According to HSE06 hybrid DFT, F on O's site next to a vacancy of O in ZrSiO4 (I41/amd) (charge -2, spin 1/2, about Cs symmetry, nucleus: F with 2 Zr at 2.08 to 2.26 Å, part of the defect, 4.32 Å from the atom with the most spin) has a Voronoi spin population of the atom of -0.003 electrons and a p-orbital spin population in the atom's PAW sphere of -0.001 electrons.
According to transition-state theory on HSE06-D3(BJ)//r²SCAN+rVV10 with a ωB97M-V cluster correction, the reaction GeCl3* + H* → GeCl2* + HCl(g) (elimination from an adsorbed fragment; the group's Cl leaves with the other site's H) at two bonded surface atoms (Si-GeCl3 and Si-H) on Si(110) (rest of the surface covered with H) (calculated in a cell of 1.25 square nanometers) (remark: not checked against measurements; the saddle may be that of another motion) has a log10 of the barrier-crossing rate constant (k in s⁻¹) at 400 °C of -5.0, a log10 of the barrier-crossing rate constant (k in s⁻¹) at 600 °C of -0.5, a log10 of the barrier-crossing rate constant (k in s⁻¹) at 800 °C of 2.3 and a log10 of the barrier-crossing rate constant (k in s⁻¹) at 1000 °C of 4.2.
According to r²SCAN+rVV10//rev-vdW-DF2, the transfer of one hydrogen atom from SiH3N(CH3)2* to the surface, leaving SiH2N(CH3)2*, on Co/Si-terminated CoSi(100) with Si preadsorbed at an areal density of 13.7 nm⁻² (1.17 nm² of surface per periodic cell) (remark: the same calculation in rev-vdW-DF2 missed its lab check on clean surfaces' barriers; the slab's lower magnetic state isn't used) has an activation energy from the adsorbed reactant of 0.78 eV and a saddle-point energy with respect to the gaseous reactant of -0.29 eV.
According to r²SCAN with half a core hole, an O atom (neighbours Zn at 1.81 Å (which has 3 O), Ga at 1.84 Å (4 O), In at 2.07 Å (4 O); 2.31 Å from the defect) at an O vacancy (charge +2; the missing O was bonded to 2 In and 2 Zn; nearest metals In at 2.4 Å, Zn at 2.4 Å, Zn at 2.5 Å, In at 2.7 Å and Ga at 3.4 Å) in a-InGaZnO4 at a low density of 5.24 g/cm³ (convolved with a 1 eV broadening function, energies calibrated on the observed peak of ZnO) (remark: not checked against measurements; a learned potential made the glass) has an absolute height of the 1st of 2 peaks in the oxygen K-edge absorption spectrum of 1.30 Mb and a maximum cross-section σ_max of O K-edge absorption peak 2 of 2 of 0.51 Mb.
According to HSE06 on r²SCAN+rVV10 geometries, Ce-substituted Pca2₁ ZrO2, 6.25% of cation sites (+1% biaxially strained (111) film, disorder represented by a single Zr30Ce2O64 SQS, concerted polarization flip via Pbcm as the oxygens pass between cations from one side of their plane to the other) has a calculated bandgap energy (at the transition state) of 3.92 eV.
According to RPBE, an isolated Ag atom adsorbed at the B-type ledge of Zn(0001) (triangular microfacet geometry) (remark: the same calculation in r2SCAN+rVV10 missed its lab check on barriers) has an E_d on the upper terrace (hop mechanism) of 0.018 eV, a barrier to adatom hopping along the ascending step edge, on the lower terrace side of 0.260 eV, an activation energy for hopping down over the step edge, starting at the upper edge of 0.029 eV, an Ehrlich–Schwoebel barrier for hopping (step-descent saddle energy minus terrace saddle energy) of -0.117 eV, a downhill exchange barrier at the step, from the upper edge of 0.029 eV and an Ehrlich–Schwöbel barrier via atomic exchange (saddle-point energy at the step minus that on the terrace) of -0.117 eV.
At the r²SCAN on r²SCAN+rVV10 geometries level, a Pca2_1 HfO2 (011) slab in vacuum (8 cation layers) (polar c axis, NH2⁻ groups added to the positive face and H⁺ ions to the negative face, 1 of each per 37 Å² surface cell) (remark: not checked against measurements; the bare film is only metastable) shows an E_ads per charge pair put on the faces of the bare film by taking up NH3 (negative if favourable) of -2.336 eV.
According to r2SCAN meta-GGA, Li on Al's site next to interstitial H in wurtzite AlN (P63mc) (charge +1, Cs symmetry, local vibrational mode: the only one, mainly a stretch of N-H) (remark: the ground state's spin is unsure) has a harmonic frequency shift on replacing the defect's hydrogen with deuterium of -943.5 cm^-1, a harmonic H/D frequency ratio with the defect's H replaced by D of 1.373 and a harmonic wavenumber shift Δν for ¹⁵N-for-¹⁴N substitution at one nitrogen atom 1.02 Å from the defect's hydrogen of -6.8 cm^-1.